Computed values

Formula & Symmetry & Case & Functional & Remark & Work function Φ [eV] \\
\hline
SrMgZnGa$_{2}$ & I$\bar{4}$m2, tetragonal & (100) surface, 4.4 Å film & optB88-vdW & - & 2.55 \\
ordered CoIn$_{0.2}$Al$_{0.8}$ & P4/mmm, tetragonal & (110) surface, 4.0 Å film & PBEsol & - & 4.51 \\
Sr$_{2}$NiGe & R3m, rhombohedral & (11$\bar{2}$0) surface, 10.5 Å film & r2SCAN & - & 2.78 \\
P & - & tellurium substitutional in a sheet, 1 in 48 & r²SCAN+D4 & doubtful & 4.44 \\